Ni3Ti2ZrSi3 (space group P3m1)
functional: GGA-PBEsol
lowest zone-center optical phonon frequency (negative if imaginary): 121.1 cm⁻¹

Al3NbTi2 (space group Cmmm)
functional: PET-MAD-S 1.6 (machine-learned potential)
lowest zone-center optical phonon frequency (negative if imaginary): 209.4 cm⁻¹

Sn4CuPd2 (space group R-3m)
functional: HSE
lowest zone-center optical phonon frequency (negative if imaginary): 51.42 cm⁻¹

CuTi3 (space group P4/mmm)
functional: HSE
lowest zone-center optical phonon frequency (negative if imaginary): 146.4 cm⁻¹

beta-Si3N4, +1.12% shear strain between [0001] and [11-20]
functional: PET-OMAD-S (machine-learned potential)
lowest zone-center optical phonon frequency (negative if imaginary): 171.9 cm⁻¹

YCoAl2 (space group Cmcm), on the lattice of YCoIn2
functional: GGA-PBEsol
lowest zone-center optical phonon frequency (negative if imaginary): 91.01 cm⁻¹

4Hb-TaS2, +0.5% biaxial strain in the (0001) plane
functional: rVV10
lowest zone-center optical phonon frequency (negative if imaginary): 18.81 cm⁻¹

K2CsP (space group Fm-3m)
functional: BEEF-vdW
lowest zone-center optical phonon frequency (negative if imaginary): 61.74 cm⁻¹

SnAg4Sb (space group P4/mmm), +1.5% biaxial strain in the (110) plane, other dimensions held
functional: GGA-PBEsol
lowest zone-center optical phonon frequency (negative if imaginary): 41.25 cm⁻¹

Sc3Zn2Ga (space group P4/mmm)
functional: GGA-PBEsol
lowest zone-center optical phonon frequency (negative if imaginary): 110.2 cm⁻¹
ρ_ph(300 K) in the ab plane: 35.06 μΩ-cm
phonon contribution to the c-axis resistivity at 300 K: 39.78 μΩ-cm
electron-phonon coupling constant λ: 0.294
300 K electron mean free path: 4.402 nm

KAgCl2 (space group P-4m2)
functional: GGA-PBEsol
lowest zone-center optical phonon frequency (negative if imaginary): 24.04 cm⁻¹

Bi2S3 (space group R-3c), +1.6% uniaxial strain along [0001], other dimensions held
functional: r²SCAN
lowest zone-center optical phonon frequency (negative if imaginary): 33.51 cm⁻¹